First-principles data

TiHf<sub>2</sub>TaSe<sub>8</sub> (space group P2/m), substitutional vanadium on the Hf site (site 1 of 2), 1-in-4 replacement / HISS / net spin magnetic moment per cell 1.445 Bohr magnetons / maximum atom-resolved spin moment 1.907 Bohr magnetons
Sr<sub>2</sub>PtAuN (space group P4/mmm), neutral Sr monovacancy (V<sub>Sr</sub>), pure-element reservoirs, 30-atom supercell / HSE06 (remark: doubtful: it includes the strain energy of another functional's geometry) / energy of formation 2.4 eV
(001)-oriented AgAl<sub>3</sub> surface (space group P4/nmm), 15.8 Å thick layer / HSE06 / DOS within ~0.2 eV of E<sub>F</sub> 0.326 states/eV per atom
K4Ba4Hg4Bi3Sb (space group P-43m) / HSE06 / E<sub>form</sub> -0.7 eV/atom
(10-10)-oriented BaV<sub>2</sub>CoO<sub>8</sub> surface (space group P-3), 8.9 Å thick layer / HSE06 / computed VBM–CBM gap 1.3 eV
c-BP, Cu substituting for B, 1 in 27 / MS2 (remark: doubtful: it includes the strain energy of another functional's geometry) / energy of substitution 3.9 eV
Ba2AuSb (space group P4/mmm) / r2SCAN / a-axis length 5.809 Å / c-axis lattice parameter 4.200 Å
(100)-oriented CrRh<sub>3</sub> surface (space group I4/mmm), 3.7 Å thick layer / TASK (remark: doubtful) / work function 4.0 eV